Ga$_6$P$_5$As in No. 5
functional: r²SCAN
heat of formation: -0.51 eV atom⁻¹

MgZr2Mo in P4/mmm, (110) surface, 9.6 Å film
functional: HSE06
N(E) within ~0.2 eV of E$_F$: 0.910 states/eV per atom

Ni$_4$Zr$_3$Si$_3$Ge in No. 44
functional: PBEsol
heat of formation: -0.94 eV atom⁻¹

Cu$_8$Ca$_2$Sb$_3$As in No. 38
functional: PET-OMat-S (machine-learned potential)
heat of formation: -0.25 eV atom⁻¹

Bi$_3$Ag$_2$Au$_3$ in No. 193, In replacing Ag (InAg), 1 of 8 replaced
functional: r²SCAN
N(E) within ~0.4 eV of E$_F$: 0.361 states/eV per atom

LiRbGeF$_6$ in No. 149, (11$\bar{2}$0) surface plane, d$_{slab}$ = 5.2 Å
functional: r2SCAN+D3(BJ)
specific surface energy: 0.36 J/m2

InPt$_2$La$_2$ in No. 127, Al replacing In (AlIn), 1 of 6 replaced
functional: r²SCAN
N(E) within ~0.4 eV of E$_F$: 0.605 states/eV per atom

Nb2O5 in P-1, Ru substituting for Nb, 1 in 8
functional: HSE06
substitution energy E$_{sub}$: 7.31 eV

Au$_3$Sb$_2$ in No. 14, Cd replacing Au (CdAu) (6-fold site), 1 of 18 replaced
functional: MVS
N(E) within ~0.4 eV of E$_F$: 0.307 states/eV per atom

Zn$_2$RuZr$_3$ in No. 123
functional: PET-OMAD-S (machine-learned potential)
bulk modulus B: 127 GPa

Sn$_2$La$_5$O$_{12}$ in No. 12
functional: LDA
N(E) within ~0.4 eV of E$_F$: 0.795 states/eV per atom

Nb$_2$Ta$_8$Zr in No. 12
functional: PET-MAD-S 1.6 (machine-learned potential)
bulk modulus B: 122 GPa

Ga$_2$Sc$_5$Si in No. 69, neutral Ga self-interstitial ($\mathrm{Ga_{i}}$), 32 atoms per supercell
functional: HISS
N(E) within ~0.4 eV of E$_F$: 0.542 states/eV per atom

Sn$_3$PtIr$_2$La$_3$ in No. 189
functional: r²SCAN
cell volume per atom: 23.3 Å3/atom

β-BiCsS$_2$ in No. 14
functional: HSE06
theoretical minimum direct band gap: 2.510 eV
measured: band gap = 1.43 eV (β, CsSbS2 type)

InAuTe$_2$ in No. 49, nanosheet, 4-layer slab
functional: r2SCAN+D3(BJ)
cleaving energy: 0.34 J/m2

Gd2S3-type Sc2O3 in Pnma, (100) surface, 11.2 Å film
functional: HSE06
mean nearest-neighbor separation: 2.079 Å
slab thickness d between the centres of the outermost atoms: 10.44 Å
minimum distance between any two atoms: 2.017 Å

Ru$_5$Mo in No. 38, W replacing Mo (WMo), 1 of 6 replaced
functional: MACE-MPA-0 (machine-learned potential)
substitution energy E$_{sub}$: 0.01 eV

GaPd$_2$Mn in No. 123, neutral vacant Ga site (VGa), 32 atoms per supercell
functional: PBEsol+DMFT
largest screened d-shell local moment in the paramagnetic phase: 4.005 μB
largest instantaneous d-electron local moment: 4.085 μB

SrSeO$_3$ in No. 11, (001) surface plane, d$_{slab}$ = 12.5 Å
functional: PBEsol+D3(BJ)
remark: doubtful: it includes the strain energy of another functional's geometry
specific surface energy: 0.53 J/m2

Mg4ZnIn5 in P4/mmm, (101) surface, 12.6 Å film
functional: LDA
remark: doubtful: it includes the strain energy of another functional's geometry
specific surface energy: 0.77 J/m2

Sc$_5$AsSe$_5$ in No. 12, (100) surface plane, d$_{slab}$ = 11.4 Å
functional: HSE12s
theoretical VBM–CBM gap: 0.00 eV

AgCo$_5$Ti$_4$ in No. 123, (110) surface plane, d$_{slab}$ = 8.4 Å
functional: PBEsol
N(E) within ~0.2 eV of E$_F$: 0.723 states/eV per atom

CdCu$_2$SiS$_4$ in No. 121, (100) surface plane, d$_{slab}$ = 8.1 Å
functional: HISS
remark: doubtful: it includes the strain energy of another functional's geometry
specific surface energy: 0.94 J/m2